MACE-MPA-0 (machine-learned potential) run on Y₃Ba₇S₂ in Cmmm, orthorhombic finished: lowest zone-centre optic mode frequency (negative when imaginary) = 10.08 cm^-1
PET-OMat-S (machine-learned potential) run on Cd2InVAs4 in I-4 finished: lowest zone-centre optic mode frequency (negative when imaginary) = 38.53 cm^-1
MACE-MPA-0 (machine-learned potential) run on HfSrS₃ in R3̄, rhombohedral finished: lowest zone-centre optic mode frequency (negative when imaginary) = 62.09 cm^-1
DFT (PBEsol) run on Ga₂Cu₃Pt₃ in Pmmm, orthorhombic finished: lowest zone-centre optic mode frequency (negative when imaginary) = 68.57 cm^-1